Computed values

Calculations on the (111) surface of Ba2Mn2As2O in C2/m (ending in Mn over Ba) with r²SCAN yield an outward relaxation of surface Mn atoms relative to the slab center of -0.29 angstrom.

Calculations on the (100) Cu$_4$CaP$_2$ surface in P4$_2$/mnm (outermost layer a half-occupied layer of Ca, subsurface Cu) with r²SCAN yield an outward relaxation of surface Ca atoms relative to the slab center of -0.14 angstrom.

With r²SCAN, we obtain for the (110) surface of ScGaO3 in C2/c (ending in O over Sc) an outward relaxation of surface O atoms relative to the slab center of 0.00 angstrom.

With r2SCAN+rVV10, we obtain for the (112) ordered Sr$_{0.8}$Ca$_{0.2}$Te surface in I4/mmm (outermost layer SrTe, subsurface SrTe and CaTe) an outward relaxation of surface Sr atoms relative to the slab center of -0.06 angstrom and an outward relaxation of surface Te atoms relative to the slab center of 0.14 angstrom.

Calculations on the (100) surface of Sr3Al4O9 in P-1 (ending in O over Sr) with r²SCAN yield an outward relaxation of surface O atoms relative to the slab center of -0.09 angstrom.

With r2SCAN+rVV10, we obtain for the (010) ZrSe$_5$ surface in Cmcm (outermost layer 2 Se, subsurface ZrSe) an outward relaxation of surface Se atoms relative to the slab center of 0.01 angstrom.

Calculations on the (100) surface of Ba2MgGe2O7 in P-421m (ending in O over Ba) with r²SCAN yield an outward relaxation of surface O atoms relative to the slab center of -0.10 angstrom.

Calculations on the (103) Pt$_2$Ni surface in I4/mmm (outermost layer Pt2Ni, subsurface Pt2Ni) with r²SCAN yield an outward relaxation of surface Pt atoms relative to the slab center of -0.01 angstrom and an outward relaxation of surface Ni atoms relative to the slab center of 0.01 angstrom.